First-principles data

CuAl8 (I4/mmm, tetragonal)
functional: HISS
calculated band gap E_g: 0.00 eV

BeHg4Se5 (I-4, tetragonal), (100) in-plane biaxial strain of +1.6%
functional: PBEsol
strain energy: 2.345 meV/atom
average of the two in-plane principal stresses (tension taken as positive): 0.927 GPa

Bi2AlS4I (C2/m, monoclinic)
functional: r2SCAN
E_f: -0.70 eV per atom

Ba2CoCuN2 (Pmmm, orthorhombic)
functional: PBEsol
cell volume per atom: 18.4 A^3/atom

C4H5AsO4S (P-1)
functional: rVV10
remark: without LO-TO splitting
highest optical phonon frequency at Γ: 3092 cm-1

YAlCl6 (C2), +2% biaxial strain in the (001) plane
functional: rev-vdW-DF2
remark: doubtful
direction-averaged hole mass m_h (harmonic mean): 1.585 m0

Fe7Ni (Pmmm), +1% biaxial strain in the (100) plane
functional: PBEsol
net magnetization: 2.16 μB/atom

Al5Ga3P4As4 (P1, triclinic), -3% strain applied along the [100] axis
functional: GFN1-xTB (tight binding)
strain energy: 4.562 meV/atom
axial stress under uniaxial loading (tensile positive): -2.506 GPa